When the reaction Si-CH3 + HF → Si-F + CH4 of one molecule with one Si-CH3 bond in porous OSG (SiCOH) network of composition Si₂₇C₁₈O₄₅H₅₄ with three Si atoms for every two methyl groups (at one 1.84 Å bond picked as typical, with the attacked Si bonded to 3 O and 1 C, and the leaving C to 3 H and 1 Si at angles of 111°, 111° and 111° to the bond, at the transition state) is calculated with r2SCAN+rVV10 (remark: the glass is a bond-switching model), the imaginary wavenumber with the rest of the glass held still is 607 cm-1, the distance from the attacked Si to the leaving C is 2.10 Å, the distance from the attacked Si to the molecule's F is 2.03 Å, the distance from the molecule's F to the transferred H is 1.27 Å and the distance from the leaving C to the transferred H is 1.27 Å.

We ran r2SCAN+rVV10 on the reaction Si-N + H2 → Si-H + H-N of one molecule with one Si-N bond in a-SiN:H with 20 at.% H (Si₄₄N₆₂H₂₆ model) (at one 1.78 Å bond picked for a low product, with the attacked Si bonded to 4 N, and the leaving N to 3 Si at angles of 124° and 124° to the bond, at the transition state) (remark: the glass is a bond-switching model; other bonds change too) and found that its imaginary wavenumber with the rest of the glass held still is 1210 cm-1, its distance from the attacked Si to the leaving N is 2.02 Å, its distance from the attacked Si to the molecule's attacking H is 1.65 Å, its distance from the molecule's attacking H to the transferred H is 0.98 Å and its distance from the leaving N to the transferred H is 1.43 Å.

When the reaction Si-H + HCl → Si-Cl + H2 of one molecule with one Si-H bond in amorphous hydrogenated silicon carbonitride (a-SiCN:H) containing 39 at.% hydrogen (Si₃₆N₂₂C₂₈H₅₄ model) (at one 1.49 Å bond picked as typical, with the attacked Si bonded to 2 H and 2 C, and the leaving H to 1 Si, at the transition state) is calculated with r2SCAN+rVV10 (remark: the glass is a bond-switching model), the imaginary wavenumber with the rest of the glass held still is 314 cm-1, the distance from the attacked Si to the leaving H is 1.79 Å, the distance from the attacked Si to the molecule's Cl is 2.75 Å, the distance from the molecule's Cl to the transferred H is 1.92 Å and the distance from the leaving H to the transferred H is 0.83 Å.